Calculated properties

Rh3Sn2 [P-6m2] was studied in PBE, where its mean atomic volume equals 18.3 A^3/atom.